DFT results

| compound | space group | method | result |
|---|---|---|---|
| Ag₂HgGeTeSe₃ | Cm | r2SCAN+rVV10 | mass per unit volume 6.51 g cm⁻³; energy above the lowest-energy combination of other phases 31 meV/atom; cohesion energy 2.89 eV per atom |
| Co16CrGe7O32 | P-43m | HSE06 hybrid DFT | mass per unit volume 5.81 g cm⁻³; energy above the lowest-energy combination of other phases 21 meV/atom |
| Ti5WRe6 | Immm | r2SCAN meta-GGA | mass per unit volume 14.19 g cm⁻³; energy above the lowest-energy combination of other phases 5 meV/atom; cohesion energy 6.83 eV per atom; density of states at the Fermi level 0.50 per eV per atom |
| Sr₃SmRhO₆ | R3̄c | r2SCAN meta-GGA | mass per unit volume 6.38 g cm⁻³; energy above the lowest-energy combination of other phases -42 meV/atom |
| CaCu₂Ge₂ | I4/mmm | r2SCAN meta-GGA | mass per unit volume 6.02 g cm⁻³; energy above the lowest-energy combination of other phases -46 meV/atom; cohesion energy 3.94 eV per atom; density of states at the Fermi level 0.30 per eV per atom |
| Li₂PdGe | F4̄3m | r2SCAN+rVV10 | mass per unit volume 5.93 g cm⁻³; energy above the lowest-energy combination of other phases -14 meV/atom; cohesion energy 3.47 eV per atom; density of states at the Fermi level 0.33 per eV per atom |
| Co₇Si₁₆Bi | Fm3̄m | r2SCAN meta-GGA | mass per unit volume 5.45 g cm⁻³; energy above the lowest-energy combination of other phases 178 meV/atom; cohesion energy 4.76 eV per atom; density of states at the Fermi level 0.16 per eV per atom |
| In3VO6 | R-3 | r2SCAN+U | mass per unit volume 6.58 g cm⁻³; energy above the lowest-energy combination of other phases 31 meV/atom |